First-principles data

Formula; System; Method; Remark; Result
polar orthorhombic ZrO2 whose cation sites are 3.12% Y and 3.12% Gd, with 1.56% of the O sites vacant to compensate; stress-free, one quasi-random Zr30YGdO63 cell; r2SCAN+rVV10; -; "tr(ε^S)/3 (static, relative) 25.3; static dielectric constant along the long a axis at fixed strain 21.3; ε22(0), electronic plus ionic, at fixed strain 26.4; clamped static relative permittivity along the polar axis c 28.3"
P42/nmc tetragonal Hf0.5Zr0.5O2 containing 6.25% calcium and 12.5% tantalum on the metal sites; stress-free, one quasi-random Hf13Zr13Ta4Ca2O64 cell; DFT (PBEsol); "the same calculation in r2SCAN+rVV10 missed its lab check; the tetragonal cell is distorted, and is tetragonal only on average; linear only in small fields"; "tr(ε^S)/3 (static, relative) 35.3; ε_min^S (static, smallest principal value) 19.3; intermediate principal value of the clamped static dielectric tensor 39.3; largest principal static dielectric constant at fixed strain 47.2"
P42/nmc tetragonal ZrO2 containing 6.25% yttrium and 3.12% tungsten on the metal sites; stress-free, one quasi-random Zr29Y2WO64 cell; HSE06 hybrid DFT; the same calculation in r2SCAN+rVV10 missed its lab check; "tr(ε^S)/3 (static, relative) 40.3; ε_min^S (static, smallest principal value) 21.9; intermediate principal value of the clamped static dielectric tensor 45.1; largest principal static dielectric constant at fixed strain 53.8"
Hf0.5Zr0.5O2 with the monoclinic P21/c structure and dual cation substitution by La (9.38%) and V (9.38%); stress-free, one quasi-random Hf13Zr13La3V3O64 cell; DFT (PBEsol); -; "tr(ε^S)/3 (static, relative) 24.7; ε_min^S (static, smallest principal value) 19.9; intermediate principal value of the clamped static dielectric tensor 25.9; largest principal static dielectric constant at fixed strain 28.4"
anatase-type TiO2 with Ti-site co-doping by 1 Y and 1 Sb per 16 formula units; lowest arrangement found, stress-free, space group C2, the ideal anatase cell's axes a ≤ b, single domain at 0 K and fixed strain; r2SCAN+rVV10 with PBEsol's Born charges and ε∞; "this method missed its lab check; the cell is polar, so this may be a frozen ferroelectric's response"; "mean static relative permittivity 44.6; static dielectric constant ε0 in the a direction 54.3; εb(0) 54.3; c-axis static dielectric constant 25.3"
Hf0.5Zr0.5O2:La,F (P21/c monoclinic) with 12.5% cation-site La and 6.25% anion-site F; stress-free, one quasi-random Hf14Zr14La4O60F4 cell; r2SCAN+rVV10; -; "tr(ε^S)/3 (static, relative) 19.7; ε_min^S (static, smallest principal value) 17.5; intermediate principal value of the clamped static dielectric tensor 19.5; largest principal static dielectric constant at fixed strain 22.2"
perovskite BaZrO3 with 2 In substituting for Zr and 1 O vacancy per 8 formula units; lowest arrangement found, stress-free, space group Pmm2, pseudocubic axes a ≤ b ≤ c, single domain at 0 K and fixed strain; r2SCAN+rVV10 with PBEsol's Born charges and ε∞; "this method missed its lab check; the cell is polar, so this may be a frozen ferroelectric's response; its symmetry isn't settled"; "mean static relative permittivity 41.1; static dielectric constant ε0 in the a direction 36.5; εb(0) 45.7; c-axis static dielectric constant 41.1"
tetragonal (P42/nmc) ZrO2 with Sr on 6.25% of the cation sites and W on 6.25% of the cation sites; stress-free, one quasi-random Zr28Sr2W2O64 cell; r2SCAN+rVV10; this method missed its lab check; "tr(ε^S)/3 (static, relative) 40.7; ε_min^S (static, smallest principal value) 23.3; intermediate principal value of the clamped static dielectric tensor 44.3; largest principal static dielectric constant at fixed strain 54.5"
Hf0.5Zr0.5O2 (polar orthorhombic, No. 29) doped with Y and W on 6.25% and 3.12% of the cation sites respectively; stress-free, one quasi-random Zr15Hf14Y2WO64 cell; DFT-LDA; -; "tr(ε^S)/3 (static, relative) 23.5; static dielectric constant along the long a axis at fixed strain 20.7; ε22(0), electronic plus ionic, at fixed strain 26.0; clamped static relative permittivity along the polar axis c 23.7"
monoclinic (P21/c) ZrO2 with Y on 3.12% of the cation sites and H on 1.56% of the anion sites; stress-free, one quasi-random Zr31YO63H cell; HSE06 hybrid DFT; -; "tr(ε^S)/3 (static, relative) 19.0; ε_min^S (static, smallest principal value) 16.1; intermediate principal value of the clamped static dielectric tensor 19.7; largest principal static dielectric constant at fixed strain 21.2"
tetragonal (P42/nmc) ZrO2 with Tb on 18.8% of the cation sites and compensating vacancies on 4.69% of the O sites; stress-free, one quasi-random Zr26Tb6O61 cell; r2SCAN meta-GGA; "the same calculation in r2SCAN+rVV10 missed its lab check; the tetragonal cell is distorted, and is tetragonal only on average; nearer to cubic than to tetragonal"; "tr(ε^S)/3 (static, relative) 34.5; ε_min^S (static, smallest principal value) 30.6; intermediate principal value of the clamped static dielectric tensor 35.8; largest principal static dielectric constant at fixed strain 37.0"
monoclinic (P21/c) HfO2 with N on 3.12% of the anion sites and H on 3.12% of the anion sites; stress-free, Hf32O60N2H2 cell; r2SCAN+rVV10; -; "tr(ε^S)/3 (static, relative) 17.1; ε_min^S (static, smallest principal value) 14.5; intermediate principal value of the clamped static dielectric tensor 18.0; largest principal static dielectric constant at fixed strain 18.7"
tetragonal (P42/nmc) HfO2 with K on 6.25% of the cation sites and compensating vacancies on 4.69% of the O sites; stress-free, one quasi-random Hf30K2O61 cell; HSE06 hybrid DFT; "the same calculation in r2SCAN+rVV10 missed its lab check; the tetragonal cell is distorted, and is tetragonal only on average; the cell is held, and may deform if free"; "tr(ε^S)/3 (static, relative) 33.6; ε_min^S (static, smallest principal value) 22.5; intermediate principal value of the clamped static dielectric tensor 25.4; largest principal static dielectric constant at fixed strain 52.8"
anatase-type TiO2 with Ti-site co-doping by 1 Sc and 1 Sb per 16 formula units; lowest arrangement found, stress-free, space group Pm, the ideal anatase cell's axes a ≤ b, single domain at 0 K and fixed strain; DFT (PBEsol); "the same calculation in r2SCAN+rVV10 missed its lab check; the cell is polar, so this may be a frozen ferroelectric's response"; "mean static relative permittivity 56.9; static dielectric constant ε0 in the a direction 84.7; εb(0) 60.2; c-axis static dielectric constant 25.7"
HfO2 (polar orthorhombic, No. 29) doped with Ba and Ta on 6.25% and 12.5% of the cation sites respectively; stress-free, one quasi-random Hf26Ta4Ba2O64 cell; HSE06 hybrid DFT; -; "tr(ε^S)/3 (static, relative) 24.8; static dielectric constant along the long a axis at fixed strain 21.6; ε22(0), electronic plus ionic, at fixed strain 27.5; clamped static relative permittivity along the polar axis c 25.2"
rutile TiO2 with 1 In for Ti and 1 interstitial H in 16 formula units; lowest arrangement found, stress-free, space group P1, the ideal rutile cell's axes a ≤ b, single domain at 0 K and fixed strain; DFT-LDA; "the same calculation in r2SCAN+rVV10 missed its lab check; the rutile cell can't hold a distortion that may lower it; the cell is polar, so this may be a frozen ferroelectric's response; undoped rutile TiO2 comes out much too soft"; "mean static relative permittivity 171; static dielectric constant ε0 in the a direction 120; εb(0) 142; c-axis static dielectric constant 251"